Calculated properties

- Cs<sub>2</sub>SrZn<sub>2</sub>Se<sub>2</sub>S<sub>2</sub> [C2/m, #12]: PET-OMAD-S+D3(BJ) (machine-learned potential) mean atomic volume 26.9 Å^3/atom